Calculated properties

Formula; Space group; System; Theory; Remark; Result
ordered Ga₀.₇₅Al₀.₂₅P; P4̄3m; boron interstitial, chemically ordered alloy; DD-RSH-CAM; "a lower state may be missing; this method missed its lab check"; "transition level above valence band (+3/+1) 0.33 eV; transition level below conduction band (+3/+1) 2.04 eV"
alpha-quartz SiO2; P3221; Mg on Si's site next to Sn on Si's site, charge -1, spin 1/2, about C1 symmetry, nucleus: Si with 4 O at 1.61 to 1.62 Å, 5.42 Å from the atom with the most spin; DD-PBE0 on HSE06 geometries; HSE06, which gave the structure, may spread the hole too far; net spin on the atom (in its Voronoi cell) 0.000 electrons
theta-Al₂O₃; C2/m; interstitial zinc diffusion, path: the lowest for long-range travel along one line, charge 0; hybrid DFT (HSE06); not checked against measurements; migration barrier 0.47 eV
Nb_6/Si(100)-p(2×2), clean, asymmetric dimers; -; most stable structure located, not reacted with the substrate; r2SCAN+rVV10; "this method missed its lab check; an atom lies within the surface; rests on an intact structure that is metastable against reacting with the surface; the program warned about an electronic state; the flat form isn't level"; "energy per atom relative to the bulk metal 0.61 eV; binding energy per atom against free atoms (positive if bound) 6.15 eV; energy to split into adsorbed clusters of 4 and 2 atoms 0.59 eV; energy to split into adsorbed clusters of 3 and 3 atoms 1.26 eV"
monoclinic HfO₂; P2₁/c; pair made of aluminum substituting for hafnium and lanthanum substituting for hafnium, q = -2; DFT (r2SCAN); -; "Bader charge of O (one atom 1.0 Å from the defect's centre) -1.43 e; Bader charge of O (one atom 2.0 Å from the defect's centre) -1.39 e; Bader charge of O (one atom 2.3 Å from the defect's centre) -1.40 e; Bader charge of O (one atom 2.6 Å from the defect's centre) -1.34 e; Bader charge of Hf (one atom 2.9 Å from the defect's centre) 2.62 e; Bader charge of Hf (one atom 3.0 Å from the defect's centre) 2.63 e"
uncovered (010) surface of beta-phase Ga₂O₃; -; "etch step *Ga + *OH + HF(g) → *Ga-F + H2O(g) (HF turning OH into H2O; once the site has reacted with 1 HF), cell area 1.37 nm²"; r2SCAN+rVV10; "the surface is metastable, as it has a lower form; charges from the smooth valence density"; "Bader charge of the reacting O atom at the transition state -1.32 e; Bader charge of the reacting F atom at the transition state -0.77 e; Bader charge of the reacting H atom at the transition state 0.75 e"
alpha-Ge; -; strontium on a lattice site, charge state -2, off-site Sr (interstitial–vacancy-like), free-carrier scattering neglected, defect concentration 1×10²⁰ cm⁻³; HSE06 (partly with r2SCAN force constants) + T-matrix and Boltzmann transport; "the same calculation in r2SCAN missed its lab check on dopants that give free carriers; from a small supercell, whose images affect the defect strongly; rough, as an atom is too loosely held to be harmonic"; "lattice thermal conductivity at 300 K (with only the defect's mass change) 65.4 W/(m K); lattice thermal conductivity at 300 K (with only the defect's force-constant change) 20.6 W/(m K)"
bare 4H-SiC(112̄0); -; Cl atom (bonded to Si of the surface) of reacted SiH2Cl2 (split into ClH2Si (on C and Si) and Cl (on Si)), adsorbed at a surface density of 0.93 × 10¹⁴ per cm²; HSE06 ΔSCF on r2SCAN+rVV10 geometries; "its lab check passed, but had no case like this; other products may be lower"; core-level Cl 2p3/2 binding energy (from the vacuum level of the adsorbate-free surface, calibrated to one measured line) 204.22 eV
In-Ga-Zn oxide (amorphous, 3:1:1 metal atomic ratio); -; "O atom (bonded to 3 In; 3.49 Å from the defect) at an O vacancy holding one H (charge -1; as H on metal; the missing O was bonded to 4 In; nearest metals In at 2.2 Å, In at 2.3 Å, In at 2.5 Å, In at 2.6 Å and Ga at 3.5 Å)"; DFT (r2SCAN); "such values missed their lab check; a learned potential made the glass; it may ionize in a larger cell; metals trap two of the electrons, and in HSE06 such forms are almost never as stable as charge +1"; "quadrupole coupling C_Q of ¹⁷O 5.64 MHz; field-gradient asymmetry η 0.46"
F₂ on the fluorinated anatase TiO₂(101) surface, terminal F 5.2 nm⁻², bridging F 5.2 nm⁻²; -; adsorbed as the whole molecule, 0.86 per square nanometre; r2SCAN+rVV10; "not checked against measurements; at best metastable, as a reacted form is lower in r2SCAN+rVV10"; adsorption energy (negative if bound) -0.16 eV
OSG network (SiCOH) of composition Si₂₂C₂₂O₃₃H₆₆ with as many CH3 groups as silicon atoms; -; reaction Si-CH3 + HBr → Si-Br + CH4 of one molecule with one Si-CH3 bond, at one 1.85 Å bond picked for a low product, with the attacked Si bonded to 2 O and 2 C, and the leaving C to 3 H and 1 Si at angles of 111°, 111° and 112° to the bond, at the transition state; r2SCAN+rVV10; the glass is a bond-switching model; "imaginary wavenumber with the rest of the glass held still 140 cm-1; distance from the attacked Si to the leaving C 2.29 Å; distance from the attacked Si to the molecule's Br 3.37 Å; distance from the molecule's Br to the transferred H 2.11 Å; distance from the leaving C to the transferred H 1.19 Å"
adsorbate-free rutile-type GeO₂(110); -; ordered monolayer of the phosphonic acid C18H39O3P (R-PO(OH)2 → RPO3H* + H*, R = octadecyl, H* on a surface anion), packing density 2.8 molecules/nm², 1 per supercell; rev-vdW-DF2; "this kind of calculation missed its lab check; sensitive to the slab's thickness"; monolayer thickness (from the uncoated surface's top atom to the molecules', not counting H) 13.2 Å
thermal ALD of CoSi₂ on Co/Si-terminated CoSi₂(110) using CoCl₂(tmeda) followed by SiH₄; -; doses: 10 Pa for 2 s then 100 Pa for 10 s, with 5 s purges, tmeda: tetramethylethylenediamine; a mean-field microkinetic model on RPBE//rev-vdW-DF2 (worse than guessing on published processes); "this model missed its lab check; growth from the precursor alone may be false; the model has no sink for the precursor's carbon, so any that stays limits growth; some by-products' volatility is assumed; saturation is unsure, as dense layers rebuild the surface; no growth of CoSi2; that may be false, as this functional puts deposition too far uphill; not yet steady"; "net Co growth per cycle (100 °C) 0.0055 atoms/nm²; net Si growth per cycle (100 °C) 0.011 atoms/nm²"
parallel-plate capacitor of wurtzite-type Zn₀.₆₇Mg₀.₃₃O(0001) with both Pd(111) plates grounded; -; monodomain ferroelectric 8 cation layers thick, fcc Pd strained to be commensurate with it, less abundant cation ordered into zigzag chains, sharp interfaces; RPBE on r2SCAN+rVV10 geometries; "the same calculation in r2SCAN+rVV10 missed its lab check; sensitive to spin; includes any change in the interface's bonding"; change in the electron barrier on polarization switching (pointing away from the electrode minus toward it) -0.18 eV
amorphous indium tin oxide (In:Sn = 1:1 in atomic ratio) with interstitial hydrogen; -; averaged over sites; DD-PBE0; "a learned potential made the glass; not checked against measurements"; transition level below conduction band (+1/-1, counting only the hydride at -1) -1.20 eV
ferroelectric o-phase (Pca21) HfO₂ (111) layer between two grounded Ru (0001) contacts; -; 6 cation planes thick, hcp Ru strained to fit the film, abrupt single-domain model, polarization counted from cubic fluorite, with 1/2 O removed and 1/2 F added for each outermost cation at its top interface, polarized toward the top interface; TASK on r2SCAN+rVV10 geometries; the same calculation in HSE06 missed its lab check; "electron barrier (interface that the polarization points away from) 2.57 eV; electron barrier (interface that the polarization points toward) 2.72 eV; hole barrier (interface that the polarization points away from) 3.22 eV; hole barrier (interface that the polarization points toward) 3.07 eV"
antiferrodistortive SrTiO₃; -; strontium vacancy, overall spin moment 1 μB when the defect charge is -1, 0 μB when it is -2; HISS + one-dimensional multiphonon theory with HSE06 coupling; "one charge is never the lowest (negative U); depends on the cell's size; may include a distortion of the host itself; from an extrapolated curve; other routes probably dominate; such values missed their lab check badly, and real capture can be far faster"; direct multiphonon capture cross-section at 300 K (hole capture at charge -2) 4.4e-16 cm²
P63mc InN containing 2.0×10²¹ cm⁻³ of Ge_In substitutional defects (6.25% of In sites); -; without spin-orbit coupling, periodic arrangement of neutral dopant atoms, undoped bulk r2SCAN cell dimensions; LAK on r2SCAN geometries; the same calculation in HSE06 missed its lab check; "Fermi level above the valence band edge 2.195 eV; rise of the absorption edge 2.106 eV; optical effective mass of the electrons 0.561 m_e; unscreened plasma energy 2.22 eV"
cubic Y2O3; Ia-3; P on O's site; DFT (r2SCAN); -; "distance from the P atom to its nearest neighbour, O (charge +7) 1.53 Å; displacement of the P atom from the lattice site (charge +7) 2.36 Å"
reaction intermediate of IrCl₃ + SiH₂Cl₂ → IrHCl₂ + SiHCl₃ (ligand exchange, gas phase); -; triplet, whose only reacting bonds are the old Ir-Cl and the new Ir-H; ωB97M-V//ωB97X-D3(BJ); "not checked against measurements; strong spin-orbit coupling is left out"; enthalpy at 298 K relative to the separated reactants -94.3 kJ/mol
amorphous In2O3; -; "O atom (bonded to 3 In; 3.62 Å from the defect) at an O vacancy holding one H (charge +1; as H on metal; the missing O was bonded to 4 In; nearest metals In at 2.3 Å, In at 2.4 Å, In at 2.5 Å, In at 2.6 Å and In at 3.5 Å)"; DFT (r2SCAN); "such values missed their lab check; a learned potential made the glass"; "quadrupole coupling C_Q of ¹⁷O 5.57 MHz; field-gradient asymmetry η 0.52"
zinc-blende GaAs; -; pair made of selenium substituting for arsenic and silicon substituting for arsenic, charge 0, atom: Ga with 1 Si at 2.37 Å, 2 As at 2.45 Å and 1 Se at 2.60 Å, 2.4 Å from the defect; r2SCAN ΔSCF; "such values missed their lab check, which had only other elements; one k-point can split like atoms by about 0.3 eV"; "core-level Ga 2p binding-energy shift (relative to the perfect crystal) -0.04 eV; initial-state part of the Ga 2p shift (relative to the perfect crystal) -0.05 eV; final-state (screening) part of the Ga 2p shift (relative to the perfect crystal) 0.01 eV"
CH₃ adsorbed on a (110) molybdenum surface already carrying 2.3 acetylacetonate groups per square nanometer; -; 1.75 nm² cell, acac: acetylacetonate; optB88-vdW//rev-vdW-DF2; "the same calculation in rev-vdW-DF2 missed its lab check on clean surfaces; the layer has a lower arrangement that the search missed"; adsorption energy (negative if bound) -2.49 eV
(100) surface of Si₀.₅Ge₀.₅ in the 2×1 reconstruction with one H at each end of every dimer; -; etch step (*Ge)(*Si)(*SiH)GeH + H2O(g) → (*Ge)(*SiH)GeH(OH) + *SiH (H2O breaking the Ge-Si back bond), reactive Ge (initial bond lengths to H, Si, Si, Ge of 1.54, 2.40, 2.46, 2.44 Å), scission of the 2.40 Å bond, 1.22 nm² supercell; RPBE//r2SCAN+rVV10; "not checked against measurements; one random arrangement of the alloy"; "adsorption energy before reaction (negative if bound) 0.12 eV; reaction energy (from the separated reactants to the product) 0.95 eV"
periodic (110) heterostructure of alternating B1-phase MgO and ZnO layers; -; 1 cation layers alternating with 1, no applied stress, P4/mmm space group; G0W0@PBEsol on r2SCAN+rVV10 geometries; not checked against measurements; theoretical band gap 3.80 eV
ScF3(100) at its fivefold site; -; "ligand transfer F* + BCl3 → Cl* + BFCl2, which hands Cl to a top Sc atom (originally bonded to 5 F; already with 2 Cl in place of as many F), 1.62 nm² cell"; r2SCAN+rVV10; "this method missed its lab check on barriers; a higher saddle may lie on the way; other bonds change too; the saddle covers only a later part of the step; the saddle covers only part of the step"; reverse barrier (from the adsorbed products) 0.95 eV
indium gallium oxide (amorphous, 1 In per 1 Ga); -; In atom (bonded to 6 O at 2.05 to 2.43 Å) (the lower in coupling of 2 such), non-defective cell, melt-quench realization 7; DFT (r2SCAN); "such values missed their lab check, which had only other elements; a learned potential made the glass"; "quadrupole coupling C_Q of ¹¹⁵In -378 MHz; field-gradient asymmetry η 0.41"
the reaction Mo(PF3)2* → Mo(PF3)* + PF3* on Si-terminated Mo5Si3(110); -; -; rev-vdW-DF2; "this method missed its lab check; an earlier saddle may be higher"; activation barrier from the adsorbed reactant 1.80 eV
Ni3Al; Pm-3m; L12 structure, in tension along [111], other stresses relaxed; DFT (PBEsol); past the first instability in PBEsol; "strain energy (at 27.5% tensile strain) 483.9 meV/atom; strain energy (at 30% tensile strain) 542.4 meV/atom"
gas-phase ion-pair formation e⁻ + GaBr3(SMe2) → GaBr2(SMe2)⁺ + Br⁻ + e⁻; -; -; CCSD(T)//ωB97X-D3(BJ); not checked against measurements; thermochemical threshold energy at 0 K 6.88 eV
In-Ga-Zn oxide (amorphous, 1:3:6 metal atomic ratio); -; Zn atom (bonded to 4 O at 1.88 to 2.00 Å), non-defective cell, melt-quench realization 5; HSE06 on r2SCAN geometries; "such values missed their lab check; a learned potential made the glass"; quadrupole coupling C_Q of ⁶⁷Zn -19.6 MHz
a shorted capacitor of polar (Pca21) Hf0.5Zr0.5O2 (111) between Ir(111) electrodes; -; 6 cation planes thick, ordered alloy, fcc Ir strained to fit the film, abrupt single-domain model, polarization counted from cubic fluorite, with 1/2 O added for each outermost cation at its top interface, polarized away from the top interface; TASK on r2SCAN+rVV10 geometries; the same calculation in HSE06 missed its lab check; "electron barrier (interface that the polarization points away from) 3.46 eV; electron barrier (interface that the polarization points toward) 2.75 eV; hole barrier (interface that the polarization points away from) 1.83 eV; hole barrier (interface that the polarization points toward) 2.54 eV"